Simulation summary

With r²SCAN, we obtain for interstitial O at the asymmetric 104° grain boundary (2 -3 5)/(-1 0 -1) in MnP-type NiSi (site ranked 2 of 156 from the most stable by a learned potential, 0.79 solute atoms per nm²) (remark: may depend on the cell's size) a shortest O–Si interatomic distance of 1.62 Å and a volume of the O solute's Voronoi cell of 13.4 Å³. Calculations on near-interface oxygen vacancy in a-HfO2/a-InGa3Zn2O8 (layer: amorphous InGa3Zn2O8, distance from interface 2: 1.7 Å, bonded atoms: 2 Ga + 1 In + 1 Zn) with HSE (remark: one site in one model; one charge is only metastable; the glass itself may hold the carrier; a nearby site is lower; a lower state of another sort isn't counted; not converged with the cell's size; a lower structure may be missing; this method missed its lab check; includes rebonding) yield a Franck–Condon (vertical) transition level from charge +1 to +2, above Ev of a-InGa3Zn2O8 of 2.25 eV, a reorganisation energy released in charge state +2 after vertical charge transition from +1 of 1.29 eV and an offset ΔQ of the potential energy minima in the configuration coordinate diagram, +2/+1 of 15.5 amu^½ Å. Calculations on the boron-phosphorus pair (BSi–PSi) in β-Si3N4 (charge -1, spin 1/2, about C1 symmetry, nucleus: Si with 4 N at 1.75 to 1.79 Å, 2.52 Å from the atom with the most spin) with r2SCAN on HSE06 geometries (remark: this charge is never the stable one) yield an integrated spin magnetization in the atom's Voronoi volume of 0.128 electrons. Calculations on H* + TiCl2* → HCl* + TiCl* on Al-terminated Al3Ti(110) with r2SCAN+rVV10//rev-vdW-DF2 (remark: the same calculation in rev-vdW-DF2 missed its lab check) yield an activation barrier from reactants adsorbed at infinite separation of 2.01 eV. Calculations on the elementary step *MoBr4 → *MoBr3 + *Br on tetragonal-phase MoSi2(110) with mixed Mo/Si termination with optB88-vdW//rev-vdW-DF2 (remark: the same calculation in rev-vdW-DF2 missed its lab check) yield an energy barrier for the surface reaction from the adsorbed initial state of 0.49 eV and an energy of the activated complex relative to the reactant in the gas phase of -4.85 eV. Calculations on the reaction SiHCl3* → SiHCl2* + Cl* on Sc/Si-terminated ScSi(010) (axes c < a < b) with optB88-vdW//rev-vdW-DF2 (remark: the same calculation in rev-vdW-DF2 missed its lab check; it probably has a faster way to split; an earlier saddle may be higher; a reactant or product has no intact minimum) yield an energy of the activated complex relative to the reactant in the gas phase of -3.32 eV. Calculations on Pd 3-mer on Si(111) with a complete CH3 termination of one CH3 on every top Si atom with r2SCAN+rVV10 (remark: this method missed its lab check; reactions weren't searched for, so a lower one may exist) yield an energy of the surface-bond-breaking configuration relative to the lowest-energy intact configuration of -5.43 eV. With r²SCAN, we obtain for the hydrogen-hydrogen pair (H(i)–H(i)) in zircon-type HfSiO4 (defect charge of -2) a ⟨q_Bader⟩ over 2 O atoms at 3.1 Å from the defect centre of -1.45 e, a ⟨q_Bader⟩ over 2 O atoms at 3.2 Å from the defect centre of -1.47 e and a QTAIM charge of a single Hf atom 3.3 Å away from the defect centre of 2.71 e.